DFT results

Crystal & System & Method & Remark & Result \\
\hline
CH3CH2CH2C adsorbed on the Ru(0001) surface & - & r²SCAN+rVV10//rev-vdW-DF2 & the same calculation in rev-vdW-DF2 missed its lab check & formation energy with CH4(g) and H2(g) as reference states 2.10 eV \\
Mo(CH2CCH2) adsorbed on Mo(321) & - & optB88-vdW//rev-vdW-DF2 & the same calculation in rev-vdW-DF2 missed its lab check & formation energy referenced to solid Mo and gas-phase CH4 and H2 2.25 eV \\
F_O in low-density a-InGaZnO4 (5.53 g/cm³) & O site with Zn–O = 1.98 Å and In–O = 2.15, 2.40, 2.40 Å before defect formation, EF = E_CBM, chemical potentials from ½F2 and ½O2 & r²SCAN & a learned potential made the glass; not checked against measurements; one site in one model; in a larger cell the conduction band may take its electrons & energy of formation for charge state -1 -0.06 eV \\